DFT results

At the r2SCAN level, CsNaLiTaS4 (No. 82) (P = 2 GPa) (remark: without LO-TO splitting) shows a highest zone-center phonon frequency of 444 cm-1.

At the PBEsol level, Al5P3As2 (Imm2) (at 4 GPa) (remark: without LO-TO splitting) shows a highest zone-center phonon frequency of 460 cm-1.

At the r2SCAN level, CdSc2Ag (P4/mmm) (on the lattice of CdY2Ag) (remark: without LO-TO splitting) shows a highest zone-center phonon frequency of 148 cm-1.

According to EAM (force field), WAg3 (Pmmm) (remark: without LO-TO splitting) has a highest zone-center phonon frequency of 175 cm-1.

At the HSE06 level, 4H-Ag (P63/mmc) (+2% biaxial strain in the (0001) plane) (remark: without LO-TO splitting) shows a highest zone-center phonon frequency of 152 cm-1.

At the r2SCAN level, vanadium pentasulfide (V2S5) (No. 15) (using the Ta2S5 cell parameters) (remark: without LO-TO splitting) shows a highest zone-center phonon frequency of 452 cm-1.

According to r2SCAN, CsRb2Ir3S6 (No. 8) (+2% biaxial strain parallel to (001)) (remark: without LO-TO splitting) has a highest zone-center phonon frequency of 353 cm-1.

According to HSE06, Hf5Ni (No. 123) (using the Hf5Pd cell parameters) (remark: without LO-TO splitting) has a highest zone-center phonon frequency of 130 cm-1.

At the MACE-MPA-0 (machine-learned potential) level, BeHgS2 (No. 8) (remark: without LO-TO splitting) shows a highest zone-center phonon frequency of 495 cm-1.

At the r2SCAN level, CsZnInF6 (No. 149) (remark: without LO-TO splitting) shows a highest zone-center phonon frequency of 481 cm-1.

According to r²SCAN+D3(BJ), LaIBr2 (No. 36) (+2% strain along [100], no Poisson relaxation) (remark: without LO-TO splitting) has a highest zone-center phonon frequency of 161 cm-1.

According to PBEsol, SrTiIrGa (F-43m) (remark: without LO-TO splitting) has a highest zone-center phonon frequency of 215 cm-1.

According to BEEF-vdW, B4P3Sb (No. 156) (+1% strain along [1-100], no Poisson relaxation) (remark: doubtful: the smearing may have much effect on the result; without LO-TO splitting) has a highest zone-center phonon frequency of 779 cm-1.

At the PET-OMat-S (machine-learned potential) level, Ga4As3Sb (No. 156) (remark: without LO-TO splitting) shows a highest zone-center phonon frequency of 244 cm-1.

At the r2SCAN level, ZnHgS2 (P3m1) (remark: without LO-TO splitting) shows a highest zone-center phonon frequency of 335 cm-1.

At the PBEsol level, TiRuNiAl (No. 216) (remark: without LO-TO splitting) shows a highest zone-center phonon frequency of 327 cm-1.

At the PBEsol level, Fr2Mn2BrCl5 (Amm2) (+1.6% uniaxial strain along [100]) (remark: not the ground state; without LO-TO splitting) shows a highest zone-center phonon frequency of 266 cm-1.

According to SevenNet-l3i5 (machine-learned potential), KClF6 (No. 148) (remark: doubtful; without LO-TO splitting) has a highest zone-center phonon frequency of 558 cm-1.

At the bond-order (force field) level, Cd5Se3Te2 (No. 160) (uniaxially strained by +0.75% along [0001]) (remark: without LO-TO splitting) shows a highest zone-center phonon frequency of 216 cm-1.

According to PET-MAD-S 1.6 (machine-learned potential), Ca2CuN2 (No. 139) (remark: without LO-TO splitting) has a highest zone-center phonon frequency of 679 cm-1.

According to r2SCAN, MgCd2HgS4 (No. 6) (uniaxially strained by +1.2% along [001]) (remark: without LO-TO splitting) has a highest zone-center phonon frequency of 334 cm-1.

According to MACE-MPA-0 (machine-learned potential), CaPtLi2 (No. 123) (using the CaPtAu2 cell parameters) (remark: without LO-TO splitting) has a highest zone-center phonon frequency of 384 cm-1.

According to MACE-MPA-0 (machine-learned potential), Y2RuCo3 (No. 166) (remark: without LO-TO splitting) has a highest zone-center phonon frequency of 216 cm-1.

At the r2SCAN level, TiSi4C5 (No. 44) (remark: without LO-TO splitting) shows a highest zone-center phonon frequency of 865 cm-1.

According to r2SCAN, gold(III) oxide (Au2O3) (No. 43) (remark: without LO-TO splitting) has a highest zone-center phonon frequency of 620 cm-1.

At the SevenNet-l3i5 (machine-learned potential) level, Hf4ZnSnO2 (P-6m2) (remark: without LO-TO splitting) shows a highest zone-center phonon frequency of 450 cm-1.

At the r²SCAN+D4 level, SrMg2P2O8 (No. 148) (remark: without LO-TO splitting) shows a highest zone-center phonon frequency of 1194 cm-1.

According to rigid-ion Morse (force field), pyrite-type tin dioxide (+1.5% [110]/[001] shear strain) (remark: without LO-TO splitting) has a highest zone-center phonon frequency of 776 cm-1. Experimentally, unstrained SnO2 (rutile, P42/mnm) has a highest zone-centre phonon of 776 cm⁻¹ (B2g Raman).

According to PBEsol, AgNi5 (No. 47) (remark: without LO-TO splitting) has a highest zone-center phonon frequency of 282 cm-1.

According to GFN1-xTB (tight binding), Ru7Ir (No. 35) (remark: without LO-TO splitting) has a highest zone-center phonon frequency of 192 cm-1.

At the PET-OMat-S (machine-learned potential) level, SrMgNI (No. 187) (remark: without LO-TO splitting) shows a highest zone-center phonon frequency of 453 cm-1.

According to HSE06, Sc2InTe (No. 160) (remark: without LO-TO splitting) has a highest zone-center phonon frequency of 237 cm-1.